{"compound": "Ru-Al compound Ru2Al3", "space_group": "No. 139", "system": "vacancy-mediated migration of niobium, initial Nb substitution on the Ru sublattice with an Ru vacancy, most stable pair places Nb on an Al site, chemical-potential bounds set by the pure elements or zero vacancy formation energy, no other compounds considered", "method": "DFT (r2SCAN)", "remark": "this method missed its lab check; an upper bound; diffusion in real samples may be far faster", "activation energy of diffusion with equilibrium vacancies, Ru-rich [eV]": 5.56, "activation energy of diffusion with equilibrium vacancies, Al-rich [eV]": 3.65}
{"compound": "amorphous In-Ga-Zn oxide (In:Ga:Zn = 1:4:1)", "system": "O atom (neighbours Ga at 1.78 Å (which has 4 O), Zn at 1.91 Å (5 O), Zn at 2.02 Å (5 O)), defect-free, quenched sample 5, 1 eV broadening, energy scale calibrated to ZnO's measured peak", "method": "LAK with a full core hole on r²SCAN geometries", "remark": "not checked against measurements; a learned potential made the glass", "O K-edge XANES peak height (absolute cross section, peak 1 of 3) [Mb]": 1.22, "O K-edge absorption cross section at the 2nd of 3 peaks [Mb]": 0.53, "maximum cross-section of the 3rd of 3 peaks in the O K-edge absorption spectrum [Mb]": 0.47}
{"compound": "theta-aluminium oxide", "system": "interstitial sulfur atom (S_{i}), minimum-energy geometry along the jump path", "method": "DFT (PBEsol)", "remark": "not checked against measurements", "trace of the relaxation volume tensor for q = -2, EF at the VBM [Å3]": 17.4, "relaxation volume for q = -2, EF at the CBM [Å3]": 3.0}
{"compound": "β-carborundum", "system": "gold incorporated on the carbon sublattice (AuC), net charge +2, 1 unpaired e⁻, 1E20 defects/cc, free-carrier scattering omitted", "method": "r²SCAN + T-matrix and Boltzmann transport", "remark": "this method missed its lab check on dopants that give free carriers; leaves out scattering by the defect's spin or reorientation; rough, as its electronic state depends on the k-points; its structure depends on the supercell's size", "mode-averaged phonon scattering rate at 2 THz due solely to defect-induced mass disorder [ns⁻¹]": 4.8, "mode-averaged phonon scattering rate at 3 THz due solely to defect-induced mass disorder [ns⁻¹]": 68, "mode-averaged phonon scattering rate at 4 THz due solely to defect-induced mass disorder [ns⁻¹]": 880, "mode-averaged phonon scattering rate at 6 THz due solely to defect-induced mass disorder [ns⁻¹]": 130, "mode-averaged phonon scattering rate at 8 THz due solely to defect-induced mass disorder [ns⁻¹]": 65, "mode-averaged phonon scattering rate at 12 THz due solely to defect-induced mass disorder [ns⁻¹]": 79}
{"compound": "amorphous In-Ga-Zn oxide (In:Ga:Zn = 10:1:1)", "system": "O atom (neighbours In at 2.05 Å (which has 3 O), In at 2.08 Å (5 O), In at 2.12 Å (5 O); 2.66 Å from the defect) at an O vacancy holding one H (charge 0; as H on metal; the missing O was bonded to 3 In and 1 Ga; nearest metals Ga at 1.8 Å, In at 2.3 Å, In at 2.5 Å, In at 2.8 Å and In at 3.5 Å)", "method": "HSE06 on r²SCAN geometries", "remark": "not checked against measurements; a learned potential made the glass; it may ionize in a larger cell; this form is never the stable one in HSE06", "oxygen-17 isotropic hyperfine coupling (HFC) [MHz]": -64.3, "¹⁷O HFC tensor principal value of least magnitude [MHz]": -49.5, "intermediate-magnitude principal value of the ¹⁷O hyperfine tensor [MHz]": -50.6, "largest-magnitude principal value of the ¹⁷O hyperfine tensor [MHz]": -92.8}
{"compound": "In-Ga-Zn oxide (amorphous, 3:2:1 metal atomic ratio)", "system": "O atom (bonded to 1 In and 2 Ga; 3.32 Å from the defect) at interstitial H (charge +1; as a hydroxyl; nearest metals Ga at 2.3 Å, Zn at 2.5 Å, Ga at 2.7 Å, In at 2.7 Å and Ga at 3.0 Å)", "method": "HSE06 on r²SCAN geometries", "remark": "such values missed their lab check; a learned potential made the glass", "¹⁷O quadrupole coupling C_Q (eQV_zz/h) [MHz]": 5.33}
{"compound": "PtCl2(CO)2 adsorbed on Si-terminated PtSi(011) (axes b < a < c) precovered with 3.8 N(CH3)2 per nm²", "system": "supercell area of 1.58 nm²", "method": "r²SCAN+rVV10//rev-vdW-DF2", "remark": "the same calculation in rev-vdW-DF2 missed its lab check on clean surfaces; an adsorbed state may be short-lived; it may split as it lands", "adsorption energy E_ads (negative = bound) [eV]": -1.33}
{"compound": "the gas-phase oxidative addition CoH(PF3)3 + CH4 → CoH2(CH3)(PF3)3", "method": "ωB97X-D3(BJ)", "remark": "the path may end in a higher isomer of the product", "Hirshfeld partial charge on Co in the reaction product [e]": -0.20}
{"compound": "amorphous Ga2O3", "system": "O atom (bonded to 3 Ga at 1.83 to 1.98 Å) (the lower in coupling of 2 such), defect-free, quenched sample 8", "method": "r²SCAN with semicore states", "remark": "such values missed their lab check; a learned potential made the glass", "¹⁷O quadrupole coupling C_Q (eQV_zz/h) [MHz]": 4.30}
{"compound": "gallium aluminum arsenide Ga7AlAs8", "space_group": "No. 216", "system": "platinum incorporated on the aluminum sublattice (PtAl), ordered phase of the alloy", "method": "DFT (r2SCAN)", "remark": "this charge state isn't settled", "minimum Pt–As interatomic distance in charge state +1 [Å]": 2.41, "Δr(Pt) from the lattice site, q = +1 [Å]": 0.10}
{"compound": "a-LaAlO3", "system": "reaction La-O + H2 → La-H + H-O of one molecule with one La-O bond, at one typical 2.68 Å bond of the attacked LaO6 unit, leaving-group O attached to 1 Al and 3 La, its other bonds at 92°, 100° and 141° to this one", "method": "r²SCAN+rVV10", "remark": "this method missed its lab check on reaction energies; a learned potential made the glass; other bonds change too; the search is unsure in glasses with a metal; the attacked bond doesn't fully break", "reaction free energy ΔG (T = 25 °C, p = 1 bar for each gas) [eV]": 1.94, "reaction free energy ΔG (T = 400 °C, p = 1 bar for each gas) [eV]": 2.44, "reaction free energy ΔG (T = 900 °C, p = 1 bar for each gas) [eV]": 3.11}
{"compound": "diffusion of the interstitial Cu along the Σ5 (210)[001] symmetric tilt grain boundary in rock-salt TiN", "method": "DFT (PBEsol)", "remark": "not checked against measurements", "migration barrier along [001] [eV]": 0.78, "migration barrier along [1-20] [eV]": 4.59, "lowest activation energy for migration along the boundary minus that in the bulk [eV]": -0.49, "migration barrier in the easiest direction minus the bulk's, plus the segregation energy [eV]": -7.47}